First-principles data

- Ti3WRu4 in R-3m, (11-20) surface, thickness t = 8.6 Å: GGA-PBEsol (remark: doubtful) density of states within about 0.2 eV of the Fermi level 0.749 states/eV per atom
- In (indium) in P6_3/m, (0001) surface, thickness t = 9.8 Å: BLYP density of states within about 0.2 eV of the Fermi level 0.592 states/eV per atom
- Ta2AuAl in I4/mmm, (1 0 0) surface, thickness t = 7.8 Å: GGA-PBEsol density of states within about 0.2 eV of the Fermi level 0.708 states/eV per atom
- Hf2Sn in I4/mmm, (0 0 1) surface, thickness t = 14.4 Å: GGA-PBEsol density of states within about 0.2 eV of the Fermi level 1.180 states/eV per atom
- BaAgZn2 in R-3m, (11-20) surface, thickness t = 4.5 Å: HISS+SOC density of states within about 0.2 eV of the Fermi level 0.593 states/eV per atom
- MgZr5Zn4 in P4/mmm, (1 1 0) surface, thickness t = 9.4 Å: r²SCAN density of states within about 0.2 eV of the Fermi level 0.837 states/eV per atom
- Fe3Co2 in P4/mmm: GAM density of states within about 0.2 eV of the Fermi level 0.430 states/eV per atom, spin polarisation near the Fermi level -38.74 %, largest spin moment on one atom 2.910 μB
- MgRh2Zn3 in P21/m, (010) surface, 4.0 Å film: GGA-PBEsol (remark: doubtful) density of states within about 0.2 eV of the Fermi level 0.478 states/eV per atom
- Sr3PdP4 in Immm: OFR2 density of states within about 0.2 eV of the Fermi level 0.250 states/eV per atom
- Hf4MoPd3 in P4/mmm, (1 1 0) surface, thickness t = 11.5 Å: HSE12s density of states within about 0.2 eV of the Fermi level 0.753 states/eV per atom
- SrSc2In3 in P4/mmm: GGA-PBEsol density of states within about 0.2 eV of the Fermi level 0.721 states/eV per atom
- MnAl3 in P4_2/mnm, (1 0 0) surface, thickness t = 9.3 Å: HSE density of states within about 0.2 eV of the Fermi level 0.324 states/eV per atom, spin polarisation near the Fermi level 16.45 %, largest spin moment on one atom 4.115 μB